Computed values

Within HSE06, the Ca4 N1 Sb2 (100) surface (space group I4/mmm) (11.8 Å thick film) is found to have a work function of 3.81 eV.